* α-alumina(0001) surface (R3̄c, no. 167), 6.6 Å film: HSE06@PBE EA 1.59 eV; vs experimental value: Al2O3 (amorphous): electron affinity = 3 eV
* Ta2O5 (Cmmm), (010) surface, 6.5 Å film: PBEsol EA 3.72 eV; vs experimental value: Ta2O5 (phase not stated): electron affinity = 3.2 eV